Within HSE06, the CsClF2(010) surface in Pnnm (7.6 Å thick film) is found to have a VBM depth below vacuum of 8.04 eV.
Within r²SCAN, a neutral Zn vacancy in BaNi3Zn2 in P6/mmm (vs. pure elements, 36 atoms/cell) is found to have a formation enthalpy of 1.52 eV.